DFT results

Compound; Space group; Case; Method; Remark; Result
Heusler TiCu2Al; -; -; r2SCAN-L; -; density of states within about 0.4 eV of the Fermi level 0.437 states/eV per atom
Y2PdGa7; P-4m2; neutral Ga vacancy (site 5 of 5), 30-atom cell; PBEsol; -; density of states within about 0.4 eV of the Fermi level 0.332 states/eV per atom
C1 Ca2 Ge1 Ni6; R-3m, #166; Ag(Ni) center, 1/24 substitution; PBEsol; -; density of states within about 0.4 eV of the Fermi level 0.521 states/eV per atom
Al5 In1 Sc6; C2/m, #12; Cd(Al) center (site 3 of 3), 1/10 substitution; EV93; -; density of states within about 0.4 eV of the Fermi level 0.544 states/eV per atom
As1 B1 Ga1 Sb1; Pmm2, #25; neutral Ga(Sb) center, 32 atoms/cell; vdW-DF-C09; -; density of states within about 0.4 eV of the Fermi level 0.089 states/eV per atom
C4 Ga1 Ti8; I4/m, #87; neutral C(i) center, 26 atoms/cell; PBEsol; -; density of states within about 0.4 eV of the Fermi level 0.546 states/eV per atom
Zr2CuAs4; P-4m2; -; HSE06; -; density of states within about 0.4 eV of the Fermi level 0.192 states/eV per atom
Ba2Ag4SbAs3; P-4m2; neutral As vacancy (4-fold site), 30-atom cell; r2SCAN+D3(BJ)-ATM; doubtful: the average over energy may be far from the value at the Fermi level itself, and can even change the other way; density of states within about 0.4 eV of the Fermi level 0.279 states/eV per atom
As1 Cr1 Mn1; P4/nmm, #129; Zn(Mn) center, 1/8 substitution; optB86b-vdW; -; "density of states within about 0.4 eV of the Fermi level 0.879 states/eV per atom; spin polarisation near the Fermi level -1.06 %; net spin moment of the cell 1.745 μB; largest spin moment on one atom 2.751 μB"
Co8 Ga1; I4/mmm, #139; Zn(Co) center (next to 11 Co and 1 Ga), 12.5% Zn doping; LDA; -; "density of states within about 0.4 eV of the Fermi level 1.165 states/eV per atom; spin polarisation near the Fermi level -49.75 %; net spin moment of the cell 9.192 μB; largest spin moment on one atom 1.383 μB"
Cu1 La1 O3; Imma, #74; -; SOGGA; -; density of states within about 0.4 eV of the Fermi level 0.267 states/eV per atom
Bi1 Ge1 Se2 Y4; P2/m, #10; Sn(Bi) center, 1/4 substitution; LDA; -; density of states within about 0.4 eV of the Fermi level 0.262 states/eV per atom
B4 In1 P5; Cm, #8; neutral In(P) center (next to 3 B), 30 atoms/cell; PBEsol; -; density of states within about 0.4 eV of the Fermi level 0.116 states/eV per atom
Mg3ZrCu4; R-3m; Mo substituting for Zr, 1 in 4; HSE06; -; density of states within about 0.4 eV of the Fermi level 0.349 states/eV per atom
MoAlN2; P3m1; -; MS-B86bl; -; density of states within about 0.4 eV of the Fermi level 0.622 states/eV per atom
TiIrZn2; F-43m; Nb substituting for Ti, 1 in 8; HSE06; -; density of states within about 0.4 eV of the Fermi level 0.524 states/eV per atom
Ga2 In1 Rh8 Ti2 Zn3; I4/mmm, #139; -; r²SCAN; -; "density of states within about 0.4 eV of the Fermi level 0.238 states/eV per atom; energy of mixing from TiRh4Zn2Ga and TiRh4In2Ga in the P4/mmm structure 5.612 meV/atom"
Fe6 Mn1 Ni4 Pt3; P4mm, #99; -; HISS; doubtful: the cell isn't fully relaxed; "density of states within about 0.4 eV of the Fermi level 0.222 states/eV per atom; spin polarisation near the Fermi level -8.46 %; largest spin moment on one atom 4.147 μB"
Al2 Ba6 Cu3 Ga19; C2, #5; pair arrangement: intermediate; HSE12s; -; density of states within about 0.4 eV of the Fermi level 0.300 states/eV per atom
Hf1 Mo3 Si8 Ti4; Pmm2, #25; C(Si) center (site 2 of 4), 1/16 substitution; HSE06; -; density of states within about 0.4 eV of the Fermi level 0.395 states/eV per atom
LaYRu2Zn; Cm; Hf substituting for Y, 1 in 6; HISS; -; density of states within about 0.4 eV of the Fermi level 0.432 states/eV per atom
Co2 Sc2 Zr3; P-1, #2; -; mBEEF; -; density of states within about 0.4 eV of the Fermi level 1.105 states/eV per atom
TiNbCN; I41md; -; r²SCAN; -; density of states within about 0.4 eV of the Fermi level 0.331 states/eV per atom
Ca3 Mg4; P63/m, #176; -; r2SCAN+D3(BJ)-ATM; -; density of states within about 0.4 eV of the Fermi level 0.730 states/eV per atom